DFT results

crystal; case; functional; remark; N 1s CLS vs. mean BE inside GaN [eV]
Si3N4 on GaN(1-100); "N atom (bonded to 3 Si at 1.75 to 1.79 Å; 4.7 Å into the amorphous Si3N4 from the interface) in a stack"; HSE06 ΔSCF; "atoms' shifts narrowly missed their lab check; one small model of the interface; includes this model's interface dipole"; -0.15